Simulation summary

m-HfO2 (001) slab in vacuum (P21/c, 6 cation layers), 2×1 cell, bare, doped with 2 Al for Hf and 1 O vacancy per 53 Å² cell, dopants in the outermost cation layer by LDA on r²SCAN+rVV10 geometries (remark: not checked against measurements) → solution energy E_sol with respect to α-alumina and monoclinic HfO2 0.157 eV per Al, change in E_vac(dopant side) − E_vac(far side) due to doping 0.35 eV
isolated slab with 6 metal-atom layers built from bulk ferroelectric Pca21 ZrO2 in the (100) orientation, polar axis c, 1×2 cell, bare, doped with 1 Al for Zr and 1 interstitial H per 51 Å² cell, dopants in the outermost cation layer by r²SCAN on r²SCAN+rVV10 geometries (remark: not checked against measurements; the doped film is only metastable) → E_sol (from α-Al2O3 and H2O, releasing m-ZrO2) -1.014 eV per Al, change in E_vac(dopant side) − E_vac(far side) due to doping 0.00 eV